InAl2As3 (I-4m2, No. 119) was studied in DFT-r2SCAN, where its minimum optical phonon frequency ω_min at the Γ point (imaginary modes negative) equals 68.54 cm⁻¹.
Ga2BP3 (Cmc21) (+1.5% uniaxial strain along [010]) was studied in DFT-PBEsol, where its minimum optical phonon frequency ω_min at the Γ point (imaginary modes negative) equals 93.83 cm⁻¹.